Simulation summary

formula	system	theory	remark	O K-edge peak absorption cross section (single peak) [Mb]
am-InGaZnO4	mean spectrum of 8 random O atoms, defect-free, quenched sample 1, 1 eV broadening, energy scale calibrated to ZnO's measured peak	LAK with a full core hole on r²SCAN geometries	not checked against measurements; a learned potential made the glass	0.92